Computed values

* Zn3S2Se [Cmc2_1], (110) facet, 3.8 Å film: vdW-DF2 E_vac − E_CBM 3.76 eV
* Ti2Ge [I4/mmm], (001) facet, 14.3 Å film: r2SCAN DOS near E_F (about ±0.2 eV) 1.083 states/eV per atom
* AgPt2Mg6 [P-3m1], (10-10) facet, 11.9 Å film: HSE12 WF 3.73 eV
* CrB-type ScSi [Cmcm]: PBEsol DOS near E_F (about ±0.4 eV) 0.526 states/eV per atom